Simulation summary

MnP-type nickel monosilicide (100) surface [Pnma, orthorhombic], 5.2 Å film
functional: DFT-PBE
work function Φ: 4.90 eV
lab value: NiSi (Pnma): work function 4.82 eV